Simulation summary

formula & space group & system & method & result \\
\hline
As₂Ga₃Sb & P3̄m1, no. 164 & - & OFR2 & V/N 20.1 Å³ per atom \\
sodium gold gallium fluoride (Na₂AuGaF₆) & C2/m, no. 12 & -1% biaxial strain in the (100) plane & DFT-HSE06 & lattice constant a 7.050 Å; cell length b 8.710 Å; c-axis lattice parameter 5.487 Å; D_calc 4.844 g/cm^3; average nearest-neighbor distance 1.988 Å; shortest bond length from Na to its first coordination sphere 2.263 Å \\